First-principles data

gaseous Fe(dmbd)(CO)3⁺ (doublet, cation of: tricarbonyl(2,3-dimethylbutadiene)iron) was studied in ωB97X-D3(BJ), where its Hirshfeld charge on the Fe atom equals 0.08 e, its Hirshfeld charge on the 2,3-dimethylbutadiene ligand equals 0.53 e, its least positive Hirshfeld charge on one carbonyl ligand equals 0.12 e, its most positive Hirshfeld charge on one carbonyl ligand equals 0.14 e, its Hirshfeld spin population on the Fe atom equals 0.87 and its Hirshfeld spin population on the 2,3-dimethylbutadiene ligand equals 0.09.